First-principles data

Task: estimate the r2SCAN result for CsCr$_3$As$_3$ (P2$_1$/m, No. 11) (spin-restricted).
Answer: ρ 5.11 g cm⁻³, cohesive energy 3.01 eV per atom and density of states at the Fermi level 0.28 per eV per atom

Task: estimate the r2SCAN result for W$_6$Co$_{16}$Si$_7$ (Fm$\bar{3}$m, No. 225).
Answer: volume 11.4 Å^3/atom